Compound  Symmetry  Case  Theory  Remark  Substitution energy [eV]
RaSrNiWO6  F-43m  N substituting for O, 1 in 24  PBEsol  not the ground state  4.09
CaSnO3  Pnma  Se substituting for O (next to 2 Ca and 2 Sn), 1 in 24  r2SCAN  -  5.00
HfAg<sub>3</sub>S<sub>4</sub>  P-43m  vanadium replacing Hf, 1 in 4  AM05  doubtful: it includes the strain energy of another functional's geometry  0.76
Y<sub>3</sub>NiAlS<sub>7</sub>  P6<sub>3</sub>  Cl<sub>S</sub> defect (site 3 of 3), 1 in 14  PBEsol  -  -0.62
GeSi<sub>5</sub>C<sub>5</sub>Sn  P3  N<sub>C</sub> defect (site 2 of 3), 1 in 30  r2SCAN+D3(BJ)-ATM  doubtful: it includes the strain energy of another functional's geometry  0.54
Hf<sub>3</sub>N  R-3c  Ti<sub>Hf</sub> defect, 1 in 24  PET-OMAD-S (machine-learned potential)  -  0.15
HfZrTaS<sub>6</sub>  -  Br<sub>S</sub> defect (next to 1 Hf and 2 Zr) in a sheet, 1 in 18  BEEF-vdW  -  0.01
inverse Heusler Fe<sub>2</sub>CoGe  -  Mo<sub>Ge</sub> defect, 1 in 8  r2SCAN  -  0.72
TaCo<sub>4</sub>Al<sub>3</sub>  I4/mmm  Zn<sub>Al</sub> defect (site 2 of 2), 1 in 12  r2SCAN+rVV10  doubtful  1.33
Ti<sub>3</sub>Ir<sub>2</sub>NiAl<sub>3</sub>  P-62m  Si<sub>Al</sub> defect, 1 in 9  HSE06  -  -0.13
L12 NbRu<sub>3</sub>  Pm-3m  Ir<sub>Nb</sub> defect, 1 in 8  PBEsol  doubtful  0.85
AuInSn  Cm  Cd<sub>In</sub> defect (site 2 of 4), 1 in 12  PET-OMAD-S (machine-learned potential)  -  0.02
BiTlF<sub>6</sub>  R-3  Pb<sub>Bi</sub> defect, 1 in 4  SCAN  doubtful: it includes the strain energy of another functional's geometry  1.30
In6Se5S  P3m1  P substituting for S, 1 in 4  MS1  doubtful: it includes the strain energy of another functional's geometry  1.78
Y<sub>2</sub>RuAgC  P4/mmm  Pt<sub>Ag</sub> defect, 1 in 6  r2SCAN+SOC  doubtful: it includes the strain energy of another functional's geometry  -1.22
Ca<sub>3</sub>Zn<sub>2</sub>As<sub>4</sub>  C2/m  In<sub>Zn</sub> defect, 1 in 8  r2SCAN  -  0.43
ZrCl<sub>2</sub>I<sub>2</sub>  P2/c  Br<sub>Cl</sub> defect, 1 in 12  LDA  doubtful: it includes the strain energy of another functional's geometry  0.37
SrPdPt<sub>2</sub>O<sub>6</sub>  Cmmm  Bi<sub>Pd</sub> defect, 1 in 4  r2SCAN  -  0.12
Ta<sub>4</sub>NbCN<sub>4</sub>  P3m1  Sb<sub>Nb</sub> defect, 1 in 4  PBEsol  -  5.11
Ca<sub>2</sub>MgZn<sub>4</sub>Ge<sub>3</sub>  P-4m2  In<sub>Mg</sub> defect, 1 in 4  PET-MAD-S 1.6 (machine-learned potential)  -  0.06
Cu<sub>4</sub>Zn<sub>3</sub>  R-3  Al<sub>Zn</sub> defect, 1 in 12  PBEsol  -  -0.41
K2HgSnSe4  I-42m  Bi substituting for Hg, 1 in 4  r2SCAN  -  0.98
Ir<sub>2</sub>PtNiAl<sub>4</sub>  P4mm  Zn<sub>Ir</sub> defect (8-fold site), 1 in 8  MACE-MPA-0 (machine-learned potential)  -  1.99
Ag<sub>3</sub>Sn  I4/mmm  Cd<sub>Ag</sub> defect (site 1 of 2), 1 in 24  LDA  doubtful: it includes the strain energy of another functional's geometry  0.21
SrCu<sub>2</sub>SiS<sub>4</sub>  I-42m  Bi<sub>Si</sub> defect, 1 in 4  LDA  doubtful: it includes the strain energy of another functional's geometry  3.31
In3Ga3N5As  P3m1  P substituting for N (site 2 of 5), 1 in 20  PBEsol  -  1.11
La<sub>2</sub>Te<sub>5</sub>  P2<sub>1</sub>/m  Cl<sub>Te</sub> defect (site 5 of 5), 1 in 20  rVV10  doubtful: it relaxed to a cell whose proportions differ from the given one's by over 8%  -0.59
BaPbTa<sub>2</sub>O<sub>6</sub>  Cmmm  S<sub>O</sub> defect (6-fold site), 1 in 18  PBEsol  -  4.02
WMoS<sub>2</sub>Te<sub>2</sub>  R3m  Cr<sub>Mo</sub> defect, 1 in 4  rVV10  -  0.70
Ca<sub>2</sub>Ag<sub>5</sub>Zn<sub>2</sub>  P4/mmm  Au<sub>Zn</sub> defect, 1 in 8  LDA  doubtful: it includes the strain energy of another functional's geometry  -0.41
TlAuSe  C2/m  Bi<sub>Se</sub> defect, 1 in 12  PET-OMat-S (machine-learned potential)  doubtful: it relaxed to a cell whose proportions differ from the given one's by over 8%  1.28
chalcopyrite copper aluminum diselenide  I-42d  In<sub>Cu</sub> defect, 1 in 10  PBEsol  -  1.58